First-principles data

formula & system & theory & remark & result \\
\hline
bare hexagonal La2O3(0001) & reaction La* + 3 Hacac(g) → La vacancy holding 3 H + La(acac)3(g) at a top La atom (originally bonded to 6 O), 1.20 nm² cell & rev-vdW-DF2//r2SCAN+rVV10 & r2SCAN+rVV10 missed its lab check on which materials etch & energy change of the overall reaction per etched atom -1.65 eV \\
amorphous InGaZnO4 of low density (5.53 g/cm³) & In atom (bonded to 4 O; to 5 O without the defect; 2.80 Å from the defect) at an O vacancy (charge +2; the missing O was bonded to 3 In and 1 Zn; nearest metals In at 2.2 Å, In at 2.4 Å, In at 2.8 Å, In at 3.3 Å and Zn at 3.5 Å) & DFT-r2SCAN & not checked against measurements; a learned potential made the glass; includes a lasting rearrangement of the glass; without the cell's charged background, about 0.2 eV higher per unit of positive charge; with the core hole its sign may differ & initial-state ΔBE(In 1s) vs. the In mean in the defect-free film 0.04 eV; In 1s BE shift (initial state only, same atom, defective minus pristine) -0.04 eV \\